DFT results

When the V_Te⁰ defect (site 3 of 4) in BiSb3Se2Te4 [#8] (30-atom cell) is calculated with HSE06@PBE, the calculated maximum gap around the Fermi energy is 0.364 eV and the calculated E_LUMO − E_HOMO is 0.364 eV.
We ran DFT-PBEsol on the V_N⁰ defect (next to 1 Ga and 3 In) in ordered In0.5Ga0.25Al0.25N [#4] (32-atom cell) and found that its calculated maximum gap around the Fermi energy is 1.606 eV and its calculated E_LUMO − E_HOMO is 0.000 eV.